Simulation summary

Pt6HfSi2 (P-6), at 9 GPa by TPSS => density of electronic states g(E) within roughly 0.2 eV on either side of the Fermi level 0.187 states/eV per atom
SrZn2Ge2 (No. 139), under an applied pressure of 0.5 GPa by r2SCAN+D3(BJ) => density of electronic states g(E) within roughly 0.2 eV on either side of the Fermi level 0.176 states/eV per atom
HfZrPdAl (No. 216) by DFT-PBE => density of electronic states g(E) within roughly 0.2 eV on either side of the Fermi level 1.611 states/eV per atom, average band velocity magnitude at E_F 2.165 10⁵ m/s
B2 IrAl (No. 221) by DFT-PBE (remark: doubtful) => density of electronic states g(E) within roughly 0.2 eV on either side of the Fermi level 0.285 states/eV per atom
VSnS4 (Cmmm) by DFT-PBE => density of electronic states g(E) within roughly 0.2 eV on either side of the Fermi level 0.365 states/eV per atom, spin polarization near the Fermi level 67.34 %, largest on-site spin moment 1.105 Bohr magnetons
Ni3Sn4 (No. 12) by AM05 => density of electronic states g(E) within roughly 0.2 eV on either side of the Fermi level 0.402 states/eV per atom
W3Mo (P2/m), -1.6% biaxial strain in the (100) plane by DFT-PBE => density of electronic states g(E) within roughly 0.2 eV on either side of the Fermi level 0.493 states/eV per atom, average band velocity magnitude at E_F 7.367 10⁵ m/s, strain energy per atom 13.57 meV/atom, mean in-plane stress σ_∥ (positive = tensile) -8.624 GPa
ordered NiSn0.75Si0.25 (No. 6), (010) in-plane biaxial strain of +3% by DFT-r2SCAN => density of electronic states g(E) within roughly 0.2 eV on either side of the Fermi level 0.326 states/eV per atom, strain energy per atom 6.328 meV/atom, mean in-plane stress σ_∥ (positive = tensile) 2.079 GPa